{"formula": "β-gallia", "case": "Rh_Ga center, charge +1, spin 1/2, on the Ga site with 6 O at a mean 2.00 Å, about Cs symmetry, nucleus: Ga with 6 O at 1.92 to 2.13 Å, 3.12 Å from the atom with the most spin, mean of 2 alike", "xc": "PBEsol on HSE06 geometries", "remark": "the isotropic part lacks core polarization", "A_iso(⁶⁹Ga) [MHz]": 17.8, "dipolar hyperfine coupling T(⁶⁹Ga) (A∥ = A_iso + 2T) [MHz]": 1.12}
{"formula": "α-gallium mononitride", "case": "Vac_Ga-Mn_Ga complex, charge -3, spin 2, about Cs symmetry, nucleus: Ga with 4 N at 1.87 to 1.97 Å, 3.14 Å from the atom with the most spin, mean of 2 alike", "xc": "DD-PBE0 on HSE06 geometries", "remark": "may be spin-contaminated; the isotropic part lacks core polarization", "A_iso(⁶⁹Ga) [MHz]": 40.2, "dipolar hyperfine coupling T(⁶⁹Ga) (A∥ = A_iso + 2T) [MHz]": 1.77}
{"formula": "zinc-blende gallium monoarsenide", "case": "H_i-Ga_As complex, charge 0, spin 1/2, about Cs symmetry, nucleus: Ga with 1 H at 1.69 Å and 3 Ga at 2.37 to 2.57 Å, part of the defect and with the most spin", "xc": "r2SCAN on HSE06 geometries", "remark": "the isotropic part lacks core polarization; in a test radical the isotropic part was over 25% off the all-electron value", "A_iso(⁶⁹Ga) [MHz]": -86.0, "dipolar hyperfine coupling T(⁶⁹Ga) (A∥ = A_iso + 2T) [MHz]": 74.9}
{"formula": "zinc-blende GaP", "sg": "F-43m", "case": "N on P's site next to O on P's site, charge 0, spin 1/2, about Cs symmetry, nucleus: Ga with 4 P at 2.36 Å, 3.89 Å from the atom with the most spin, mean of 2 alike", "xc": "r2SCAN on HSE06 geometries", "remark": "the isotropic part lacks core polarization; in a test radical the isotropic part was over 25% off the all-electron value", "A_iso(⁶⁹Ga) [MHz]": 77.9, "dipolar hyperfine coupling T(⁶⁹Ga) (A∥ = A_iso + 2T) [MHz]": 4.75}